| compound | case | method | remark | O 1s BE shift (initial state only) vs. mean O BE of the defect-free film [eV] | initial-state O 1s core-level binding energy shift relative to the same atom in the defect-free structure [eV] |
|---|---|---|---|---|---|
| underdense amorphous InGaZnO$_{4}$ of density 5.24 g/cm³ | O atom (neighbours Ga at 1.81 Å (which has 4 O), Zn at 1.91 Å (4 O), In at 2.13 Å (5 O); 2.66 Å from the defect) at interstitial H (charge -1; as H on metal; nearest metals In at 1.8 Å, Zn at 2.7 Å, Zn at 2.7 Å, Ga at 2.9 Å and Ga at 3.3 Å) | r2SCAN meta-GGA | not checked against measurements; a learned potential made the glass; usually not the lowest form at this charge; without the cell's charged background, about 0.2 eV higher per unit of positive charge; with the core hole its sign may differ | -0.52 | -0.70 |